Simulation summary

[r2SCAN] amorphous-phase InGaZnO4, Zn atom (bonded to 4 O at 1.95 to 2.01 Å), undefected host, quenched structure no. 7 (remark: such values missed their lab check; a learned potential made the glass): quadrupole coupling C_Q of ⁶⁷Zn = 20.6 MHz, field-gradient asymmetry η = 0.63